First-principles data

Compound & System & Functional & Remark & Result \\
\hline
bare Cu(111) & one impact of a neutral 35 eV Ar atom, incident along the normal, aimed at a point 0.1 Å from the highest Cu atom, on a line that passes 0.10 Å from Cu at the top and 1.36 Å from Cu 2.1 Å below the top, slab at 0 K, depths below the host's highest atom, negative above it & r2SCAN molecular dynamics & one trajectory, not a mean & kinetic energy of the substrate at t = 1 fs 0.00 eV; kinetic energy of the substrate at t = 6 fs 0.00 eV; kinetic energy of the substrate at t = 11 fs 0.00 eV; kinetic energy of the substrate at t = 16 fs 0.00 eV; kinetic energy of the substrate at t = 21.4 fs 1.04 eV; kinetic energy of the substrate at t = 23.9 fs 7.48 eV \\
uncovered Pt(111) substrate & one impact of a neutral 4 eV Xe atom, incident at 45° from the normal, on a line that passes 0.92 Å from Pt at the top and 1.05 Å from Pt at the top, slab at 0 K, depths below the host's highest atom, negative above it & r2SCAN molecular dynamics & one trajectory, not a mean & kinetic energy of the substrate at t = 154.1 fs 0.55 eV; kinetic energy of the substrate at t = 178.1 fs 1.13 eV; kinetic energy of the substrate at t = 214.1 fs 0.63 eV; kinetic energy of the substrate at t = 250.1 fs 0.64 eV; kinetic energy of the substrate at t = 322.1 fs 0.88 eV; kinetic energy of the substrate at t = 358.1 fs 0.96 eV \\
bare W(100) & one impact of a neutral 15 eV He atom, incident along the normal, on a line that passes 1.29 Å from W at the top and 1.64 Å from W at the top, slab at 0 K, depths below the host's highest atom, negative above it & r2SCAN molecular dynamics & one trajectory, not a mean & kinetic energy of the substrate at t = 100.8 fs 1.13 eV \\
bare Si(100), with buckled dimers (p(2×2)) & one impact of a neutral 25 eV He atom, incident along the normal, on a line that passes 1.79 Å from Si at the top and 0.84 Å from Si 1.4 Å below the top, slab at 0 K, depths below the host's highest atom, negative above it & r2SCAN molecular dynamics & one trajectory, not a mean & kinetic energy of the substrate at t = 12.4 fs 0.80 eV; kinetic energy of the substrate at t = 14.8 fs 1.37 eV; kinetic energy of the substrate at t = 47.7 fs 5.09 eV; kinetic energy of the substrate at t = 55.9 fs 6.79 eV; kinetic energy of the substrate at t = 142.7 fs 8.45 eV; kinetic energy of the substrate at t = 252.4 fs 6.66 eV \\
graphite cut parallel to the (0001) plane & one impact of a neutral 36 eV Ar atom, incident along the normal, on a line that passes 0.70 Å from C at the top and 0.72 Å from C at the top, slab at 0 K, depths below the host's highest atom, negative above it & r2SCAN molecular dynamics & one trajectory, not a mean & kinetic energy of the substrate at t = 1 fs 0.00 eV; kinetic energy of the substrate at t = 5.9 fs 0.00 eV; kinetic energy of the substrate at t = 10.9 fs 0.08 eV; kinetic energy of the substrate at t = 16.4 fs 1.75 eV; kinetic energy of the substrate at t = 19 fs 4.43 eV; kinetic energy of the substrate at t = 25.4 fs 12.95 eV \\
bare monoclinic HfO$_{2}$($\bar{1}$11) slab & one impact of a neutral 5 eV O atom, incident along the normal, aimed at a point 0.1 Å from the highest Hf atom, on a line that passes 1.69 Å from O at the top and 0.10 Å from Hf 0.9 Å below the top, slab at 0 K, depths below the host's highest atom, negative above it & r2SCAN molecular dynamics & the total energy wasn't well conserved; one trajectory, not a mean & kinetic energy of the substrate at t = 55 fs 1.24 eV; kinetic energy of the substrate at t = 66.8 fs 1.01 eV; kinetic energy of the substrate at t = 80 fs 1.86 eV; kinetic energy of the substrate at t = 93 fs 1.14 eV; kinetic energy of the substrate at t = 135.8 fs 1.16 eV; kinetic energy of the substrate at t = 176.5 fs 1.90 eV \\
non-crystalline SiO$_{2}$ having 1.4 free OH groups per nm² of surface & one impact of a neutral 25 eV Ar atom, incident along the normal, on a line that passes 0.34 Å from O 0.6 Å below the top and 1.46 Å from Si 1.2 Å below the top, slab at 0 K, depths below the host's highest atom, negative above it & r2SCAN molecular dynamics & the total energy wasn't well conserved; one trajectory, not a mean; a learned potential made the glass & kinetic energy of the substrate at t = 49.4 fs 8.01 eV; kinetic energy of the substrate at t = 67.4 fs 8.30 eV; kinetic energy of the substrate at t = 100.4 fs 8.44 eV; kinetic energy of the substrate at t = 148.4 fs 11.40 eV; kinetic energy of the substrate at t = 262.4 fs 9.15 eV; kinetic energy of the substrate at t = 329.9 fs 7.92 eV \\
single layer of MoS$_{2}$ & one impact of a neutral 25 eV He atom, incident along the normal, on a line that passes 1.44 Å from S at the top and 1.89 Å from S at the top, slab at 0 K, depths below the host's highest atom, negative above it & r2SCAN molecular dynamics & one trajectory, not a mean & kinetic energy of the substrate at t = 10.3 fs 0.27 eV; kinetic energy of the substrate at t = 12.5 fs 0.35 eV; kinetic energy of the substrate at t = 17 fs 0.40 eV; kinetic energy of the substrate at t = 21.3 fs 0.49 eV; kinetic energy of the substrate at t = 23.2 fs 0.49 eV; kinetic energy of the substrate at t = 27.1 fs 0.38 eV \\